Compound	Symmetry	Method	Remark	Formation enthalpy [eV atom⁻¹]
Ce₂Cu₂In	P4/mbm	HSE06	doubtful: it includes the strain energy of another functional's geometry	-0.23